DFT results

HSE gives an O vacancy with added H near the interface of amorphous Al2O3 on amorphous InGaZn4O7 (1.0 Å into the amorphous InGaZn4O7 from interface 1) (remark: one site in one model; a lower structure may be missing; the passivant doesn't stay bonded at the defect; includes a wider rearrangement of the stack; its depth differs with its charge; not checked against measurements) a binding energy versus interstitial H 6.9 Å into amorphous InGaZn4O7, positive if bound, p-type limit with E_F at the a-InGaZn4O7 VBM of -0.69 eV and a H dissociation energy to interstitial H 6.9 Å into a-InGaZn4O7, E_F at mid-gap of a-InGaZn4O7 of -0.69 eV.